DFT results

Al2SbBi in R3m
functional: LDA
remark: without LO-TO splitting
highest phonon wavenumber at q = 0 (without LO–TO splitting): 317 cm⁻¹

PtSi in Pm-3m, at 1.5 GPa
functional: MACE-MPA-0 (machine-learned potential)
remark: without LO-TO splitting
highest phonon wavenumber at q = 0 (without LO–TO splitting): 45 cm⁻¹

Fe$_2$CoPd$_2$ in I4mm, lattice fixed to that of Fe$_2$CoNi$_2$
functional: LDA
average DOS within approximately ±0.2 eV of the Fermi level: 1.275 states/eV per atom
spin polarization P close to the Fermi level: -25.40 %
highest spin magnetic moment among all atomic sites: 2.605 μB

Pt2AgCuAl12 in P3m1, at 20 GPa
functional: PBEsol
average DOS within approximately ±0.4 eV of the Fermi level: 0.323 states/eV per atom